DFT results

bare Mo(110) slab, reaction C2H5S* → C2H5* + S* at a full inhibitor layer of diethyl disulfide (bound by Et2S2 → 2 C2H5S*; 2.6 per nm²), 1.54 nm² supercell
functional: optB88-vdW//r2SCAN+rVV10
remark: r2SCAN+rVV10 missed its lab check on layers' densities and losses; the products may lie far above their lowest places
ΔE<sub>r</sub> (products adsorbed on the surface): -0.57 eV